DFT (PBEsol) predicts that the (0001) surface plane of EuHg3 [P6_3/mmc] (5.0 Å film) (remark: not the ground state; doubtful) has an electron spin polarization in an energy window around EF of 31.68 %.
DFT (PBEsol) gives the (100) surface plane of BaMg2O3 [Immm] (7.1 Å film) a specific surface energy of 1.24 J m-2.